Calculated properties

crystal  case  method  remark  magnitude of the vacuum potential step across the slab [eV]
Pca2_1 Hf$_{0.5}$Zr$_{0.5}$O$_{2}$ (010) slab in vacuum (6 cation layers)  [001] polar axis, layer-by-layer Hf/Zr ordering, peroxide-type O adsorption on both faces (2 added O per face per 27 Å²)  LDA on r2SCAN+rVV10 geometries  not checked against measurements  1.02